compound  case  functional  remark  result
CH$_{2}$CH$_{2}$OH adsorbed on the Ir(111) surface precovered with 7.8 × 10^14 CO/cm²  simulation cell of 1.03 nm² in the surface plane  r²SCAN+rVV10//rev-vdW-DF2  the same calculation in rev-vdW-DF2 missed its lab check on clean surfaces; the layer rearranges into a higher form than its reference, and a lower one may exist  formation energy (against CH4(g), H2O(g) and H2(g)) 1.76 eV; change in adsorption energy from the clean surface (positive if weaker) 0.65 eV
CH$_{3}$CH(CH$_{2}$)OH adsorbed on the Pt (111) facet  -  RPBE//rev-vdW-DF2  the same calculation in rev-vdW-DF2 missed its lab check  formation energy (against CH4(g), H2O(g) and H2(g)) 3.21 eV
Ni(CH3NC(CH3)NCH2) adsorbed on Ni/Si-terminated NiSi(010) (axes b < a < c)  -  RPBE//rev-vdW-DF2  the same calculation in rev-vdW-DF2 missed its lab check  formation energy (against Ni(s), CH4(g), NH3(g) and H2(g)) 3.86 eV
atomic H adsorbed on Al-terminated RuAl(100) precovered with 1.9 chd per nm²  1.61 nm² cell, chd: 1,3-cyclohexadiene  r²SCAN+rVV10//rev-vdW-DF2  the same calculation in rev-vdW-DF2 missed its lab check on clean surfaces; the program warned about an electronic state  formation energy (against H2(g)) -0.39 eV